crystal & space group & theory & result \\
\hline
Sr$_{4}$AuGa$_{3}$ & Pmm2 & r2SCAN & electrons per atom (filled shells, Au 5d) 9.7; band centre from the Fermi level (filled shells, Au 5d) -4.87 eV; electrons per atom (filled shells, Ga 4s) 1.5; band centre from the Fermi level (filled shells, Ga 4s) -5.97 eV; electrons per atom (filled shells, Ga 4p) 2.9; band centre from the Fermi level (filled shells, Ga 4p) -1.55 eV \\
TaVFe4 & F-43m & r2SCAN & electrons per atom (filled shells, Ta 5d) 4.1; band centre from the Fermi level (filled shells, Ta 5d) -2.78 eV; electrons per atom (filled shells, V 3d) 3.8; band centre from the Fermi level (filled shells, V 3d) -2.11 eV; electrons per atom (filled shells, Fe 3d) 6.8; band centre from the Fermi level (filled shells, Fe 3d) -2.68 eV \\
Y$_{3}$InO & P4/nmm & r2SCAN & electrons per atom (filled shells, O 2p) 4.9; band centre from the Fermi level (filled shells, O 2p) -6.14 eV \\
NbV$_{2}$Sn & P4/mmm & r2SCAN & electrons per atom (filled shells, Nb 4d) 4.4; band centre from the Fermi level (filled shells, Nb 4d) -2.17 eV; electrons per atom (filled shells, V 3d) 3.9; band centre from the Fermi level (filled shells, V 3d) -1.77 eV; electrons per atom (filled shells, Sn 5s) 1.3; band centre from the Fermi level (filled shells, Sn 5s) -8.79 eV \\
Cs$_{5}$AgSb$_{2}$ & R$\bar{3}$m & r2SCAN+rVV10 & electrons per atom (filled shells, Sb 5p) 4.7; band centre from the valence band top (filled shells, Sb 5p) -0.72 eV \\
TlSn(SO$_{4}$)$_{2}$ & R$\bar{3}$ & r2SCAN & electrons per atom (filled shells, Tl 6s) 2.0; band centre from the valence band top (filled shells, Tl 6s) -3.89 eV; electrons per atom (filled shells, Tl 6p) 0.4; band centre from the valence band top (filled shells, Tl 6p) -5.38 eV; electrons per atom (filled shells, Sn 5s) 1.3; band centre from the valence band top (filled shells, Sn 5s) -5.42 eV \\
TiCoC & P-62m & r2SCAN & electrons per atom (filled shells, Ti 3d) 2.9; band centre from the Fermi level (filled shells, Ti 3d) -3.16 eV; electrons per atom (filled shells, Co 3d) 7.7; band centre from the Fermi level (filled shells, Co 3d) -2.71 eV; electrons per atom (filled shells, C 2p) 3.5; band centre from the Fermi level (filled shells, C 2p) -4.68 eV \\
Sc6NiP2 & P-62m & r2SCAN & electrons per atom (filled shells, Sc 3d) 1.9; band centre from the Fermi level (filled shells, Sc 3d) -1.79 eV; electrons per atom (filled shells, Ni 3d) 8.8; band centre from the Fermi level (filled shells, Ni 3d) -2.38 eV; electrons per atom (filled shells, P 3p) 4.1; band centre from the Fermi level (filled shells, P 3p) -3.73 eV \\